First-principles data

| Compound | Space group | System | Method | Work function [eV] |
|---|---|---|---|---|
| Cs4LiSiO4 | P-1 | (110) surface | DFT (PBE) | 1.82 |